Simulation summary

## Ru(0001) with one hcp-bound O atom per four top-layer Ru atoms (2×2 periodicity), C atom (bonded to 3 H and Si; one of 3 alike) of intact adsorbed SiMe3F, surface coverage 0.99 nm⁻²
r2SCAN ΔSCF on r2SCAN+rVV10 geometries results
remark: not checked against measurements
initial-state part of the C 1s shift (relative to C bonded to 3 H and Si in gaseous SiMe3F, after adding the adsorbate-free surface's work function): 0.91 eV

## low-density non-crystalline InGaZnO4 (mass density 5.53 g/cm³), Ga atom (bonded to 4 O at 1.82 to 1.87 Å) (the higher in coupling of 2 such), no defects, quench #2
HSE06 on r2SCAN geometries results
remark: such values missed their lab check; a learned potential made the glass
quadrupole coupling C_Q of ⁷¹Ga: -12.7 MHz